First-principles data

With Eliashberg theory (on r²SCAN's linear response, with PBEsol's spin-orbit correction), we obtain for Y2HgTe [Cmcm] a γ (r2SCAN, with SOC correction if any) of 8.57 mJ/(mol K²), a r2SCAN superconducting critical temperature from the anisotropic Eliashberg equations with any spin–orbit coupling (SOC) correction applied of 0.7 K, an electron-phonon coupling constant λ of 0.49, an isotropic Eliashberg Tc (r2SCAN, SOC-corrected where applicable) of 0.6 K, a London magnetic penetration depth of the defect-free crystal (r2SCAN plus any SOC correction) of 82 nm and a ξ0 (clean limit, r2SCAN + any SOC correction) of 609 nm.